When Ra2CuMn(P2O7)2 (P1) is calculated with r2SCAN+U, the number of 2p electrons per oxygen atom in filled states is 5.1 and the occupied O 2p band centre relative to the VBM is -4.17 eV.

We ran HSE06 on ZnSeBr (P2/m) and found that its calculated minimum vertical gap between the valence and conduction bands is 2.64 eV and its calculated SOC-corrected band gap is 2.52 eV.

We ran r²SCAN on Zr11Os4 (Fm-3m) and found that its elastic shear modulus is 42.4 GPa, its Young's modulus (Y) is 116 GPa, its Poisson coefficient is 0.37, its D_calc is 9.58 g/cc, its B is 143 GPa and its Ranganathan–Ostoja-Starzewski anisotropy index is 0.01.

When Li2AgNpS4 (P2/m) is calculated with r²SCAN, the number of 4d electrons per silver atom in filled states is 9.7, the occupied Ag 4d band centre relative to EF is -3.75 eV, the number of 6d electrons per neptunium atom in filled states is 2.5, the number of 5f electrons per neptunium atom in filled states is 3.9, the occupied Np 5f band centre relative to EF is -1.36 eV and the number of 3p electrons per sulfur atom in filled states is 4.7.